DFT results

## AlSrF6 (No. 225), (001) in-plane biaxial strain of +3.6%
PBEsol+D3(BJ) results
atomic volume: 19.6 Å³ per atom